Calculated properties

r2SCAN meta-GGA predicts that ZrGaSi2 (zirconium gallium silicide) [Cmcm] has a mass per unit volume of 5.15 g cm⁻³, an energy relative to the most stable decomposition products of 84 meV per atom, an atomisation energy per atom of 4.89 eV/atom and a DOS at the Fermi level of 0.25 per eV per atom.
r²SCAN+rVV10 gives BiSnF5 (bismuth tin fluoride) [C2/m] a mass per unit volume of 6.20 g cm⁻³, an energy relative to the most stable decomposition products of 85 meV per atom and an atomisation energy per atom of 3.98 eV/atom.
r²SCAN+rVV10 predicts that magnesium thiochromite [C2/m] has a mass per unit volume of 3.40 g cm⁻³ and an atomisation energy per atom of 4.32 eV/atom.
r2SCAN meta-GGA gives Br2 Ca1 Cl4 Gd2 Na1 O5 Y3 [Cm] a mass per unit volume of 3.96 g cm⁻³, an energy relative to the most stable decomposition products of 90 meV per atom and an atomisation energy per atom of 5.49 eV/atom.
r2SCAN meta-GGA gives YZrIrO6 (yttrium zirconium iridium oxide) [Cc] a mass per unit volume of 7.21 g cm⁻³, an energy relative to the most stable decomposition products of 81 meV per atom, an atomisation energy per atom of 6.36 eV/atom and a DOS at the Fermi level of 0.15 per eV per atom.
r2SCAN meta-GGA gives ordered Hf0.5Ti0.5O2 [I4_1/a] a mass per unit volume of 7.57 g cm⁻³, an energy relative to the most stable decomposition products of 19 meV per atom and an atomisation energy per atom of 7.28 eV/atom. Experiment gives Hf0.5Ti0.5O2 (Pbcn) a density of 7.21 g/cm³.
r²SCAN+rVV10 gives WRh3As5 (tungsten rhodium arsenide) [P2_1/m] a mass per unit volume of 9.40 g cm⁻³, an energy relative to the most stable decomposition products of 113 meV per atom, an atomisation energy per atom of 4.97 eV/atom and a DOS at the Fermi level of 0.35 per eV per atom.
r2SCAN meta-GGA gives Cu2WO6 (copper tungsten oxide) [P-1] a mass per unit volume of 6.24 g cm⁻³, an energy relative to the most stable decomposition products of 149 meV per atom and an atomisation energy per atom of 4.87 eV/atom.
r2SCAN meta-GGA predicts that OI-titanium dioxide [Pbca] has a mass per unit volume of 4.78 g cm⁻³, an energy relative to the most stable decomposition products of 87 meV per atom and an atomisation energy per atom of 6.69 eV/atom. In the lab, it shows a density of 4170 kg/m³ (brookite). In the lab, TiO2 (rutile, P42/mnm) shows a cohesive energy of 6.63 eV per atom.
r²SCAN+rVV10 gives intermetallic AgSn2Bi3 [P4bm] a mass per unit volume of 9.37 g cm⁻³, an energy relative to the most stable decomposition products of 102 meV per atom, an atomisation energy per atom of 2.85 eV/atom and a DOS at the Fermi level of 0.46 per eV per atom.
r2SCAN meta-GGA gives Sr7Ga4HfTa4O24 [R3] a mass per unit volume of 7.22 g cm⁻³, an energy relative to the most stable decomposition products of 46 meV per atom and an atomisation energy per atom of 6.26 eV/atom.
r²SCAN+rVV10 predicts that Co2NbMoS6 (cobalt niobium molybdenum sulfide) [R-3m] has a mass per unit volume of 5.05 g cm⁻³, an atomisation energy per atom of 4.98 eV/atom and a DOS at the Fermi level of 0.177 per eV per atom.
r2SCAN meta-GGA gives intermetallic V3In2Sn5 [C2/m] a mass per unit volume of 7.29 g cm⁻³, an energy relative to the most stable decomposition products of 45 meV per atom, an atomisation energy per atom of 3.55 eV/atom and a DOS at the Fermi level of 0.36 per eV per atom.
r2SCAN meta-GGA predicts that Pd2HfO5 (palladium hafnium oxide) [P2/m] has a mass per unit volume of 8.24 g cm⁻³, an energy relative to the most stable decomposition products of 76 meV per atom, an atomisation energy per atom of 5.26 eV/atom and a DOS at the Fermi level of 0.09 per eV per atom.
r2SCAN meta-GGA gives intermetallic YMg2Pt [Cmcm] a mass per unit volume of 6.34 g cm⁻³, an energy relative to the most stable decomposition products of 9 meV per atom, an atomisation energy per atom of 4.06 eV/atom and a DOS at the Fermi level of 0.52 per eV per atom.
r2SCAN meta-GGA predicts that ZnHfN [P3m1] has a mass per unit volume of 10.72 g cm⁻³, an energy relative to the most stable decomposition products of 69 meV per atom, an atomisation energy per atom of 5.42 eV/atom and a DOS at the Fermi level of 0.19 per eV per atom.
r²SCAN+rVV10 gives PON [I212121] a mass per unit volume of 2.78 g cm⁻³, an energy relative to the most stable decomposition products of -57 meV per atom and an atomisation energy per atom of 5.05 eV/atom.
r²SCAN+U predicts that YNi2F7 (yttrium nickel fluoride) [P2_1/c] has a mass per unit volume of 4.84 g cm⁻³ and an energy relative to the most stable decomposition products of 23 meV per atom.
r²SCAN+U+rVV10 predicts that BiCuNi2O6 (bismuth copper nickel oxide) [C2/m] has a mass per unit volume of 7.15 g cm⁻³ and an energy relative to the most stable decomposition products of 156 meV per atom.
r²SCAN+rVV10 predicts that Bi1 Mo1 Sb1 Se5 [P-1] has a mass per unit volume of 6.64 g cm⁻³, an energy relative to the most stable decomposition products of 44 meV per atom and an atomisation energy per atom of 3.57 eV/atom.
r²SCAN+U predicts that MgMo3O6 (magnesium molybdenum oxide) [C2] has a mass per unit volume of 5.94 g cm⁻³ and an energy relative to the most stable decomposition products of 44 meV per atom.
r2SCAN meta-GGA gives BaSr5As3 (barium strontium arsenide) [P-1] a mass per unit volume of 4.10 g cm⁻³, an energy relative to the most stable decomposition products of 38 meV per atom, an atomisation energy per atom of 3.28 eV/atom and a DOS at the Fermi level of 0.09 per eV per atom.
r2SCAN meta-GGA gives beryllium phosphide [P-42_1m] a mass per unit volume of 2.32 g cm⁻³ and an atomisation energy per atom of 3.96 eV/atom. As measured, Be3P2 (bixbyite, Ia-3) has a density of 2.26 g/cm³.
r²SCAN+rVV10 gives Bi2 Ge2 Mg1 [P3] a mass per unit volume of 6.91 g cm⁻³, an energy relative to the most stable decomposition products of 90 meV per atom, an atomisation energy per atom of 3.02 eV/atom and a DOS at the Fermi level of 0.13 per eV per atom.
r²SCAN+U predicts that Sr8Ti5Re3O24 [Pm-3m] has a mass per unit volume of 6.41 g cm⁻³, an energy relative to the most stable decomposition products of 17 meV per atom and a DOS at the Fermi level of 0.06 per eV per atom.
r2SCAN meta-GGA predicts that LaF3 [P-3m1] has a mass per unit volume of 4.56 g cm⁻³, an energy relative to the most stable decomposition products of 99 meV per atom and an atomisation energy per atom of 6.05 eV/atom. Measurements on LaF3 (P-3c1) find a density of 5.962 g/cm³ (single crystal, 208 K) and a cohesive energy of 6.13 eV per atom (heats of formation).
r2SCAN meta-GGA gives magnesium metasilicate [C2/m] a mass per unit volume of 3.67 g cm⁻³, an energy relative to the most stable decomposition products of 252 meV per atom and an atomisation energy per atom of 5.80 eV/atom. Measurements on MgSiO3 (enstatite, Pbca) find a density of 3.25 g/cm³.
r²SCAN+U predicts that iron(III) fluoride [P6_322] has a mass per unit volume of 3.98 g cm⁻³ and an energy relative to the most stable decomposition products of 18 meV per atom. As measured, FeF3 (R-3c) has a density of 3.52 g/cm³ (293 K).
r2SCAN meta-GGA gives vanadium phosphide [I4_1md] a mass per unit volume of 5.16 g cm⁻³, an energy relative to the most stable decomposition products of 28 meV per atom, an atomisation energy per atom of 4.92 eV/atom and a DOS at the Fermi level of 0.13 per eV per atom. Experimentally, VP (P63/mmc) has a density of 5 g/cm³ (X-ray).
r²SCAN+rVV10 gives BaCa4Te5 [I4/mmm] a mass per unit volume of 4.50 g cm⁻³, an energy relative to the most stable decomposition products of 52 meV per atom and an atomisation energy per atom of 4.27 eV/atom.
r2SCAN meta-GGA predicts that Pt4Si (platinum silicide) [I4/mmm] has a mass per unit volume of 17.44 g cm⁻³, an energy relative to the most stable decomposition products of 6 meV per atom, an atomisation energy per atom of 5.96 eV/atom and a DOS at the Fermi level of 0.42 per eV per atom.
r2SCAN meta-GGA gives N1 O2 Ta2 [P3] a mass per unit volume of 11.80 g cm⁻³, an energy relative to the most stable decomposition products of 109 meV per atom, an atomisation energy per atom of 7.46 eV/atom and a DOS at the Fermi level of 0.13 per eV per atom.